crystal & case & theory & remark & effective coordination number in cation layer 7 (counted from the face with the higher vacuum level) & effective coordination number in cation layer 8 (counted from the face with the higher vacuum level) \\
\hline
free-standing (011) slab of monoclinic (P21/c) HfO2 with 8 cation layers & 3 NH3 adsorbed on each surface per 37 Å² cell & r2SCAN+rVV10 & not checked against measurements; sensitive to the arrangement of H & 6.7 & 6.7 \\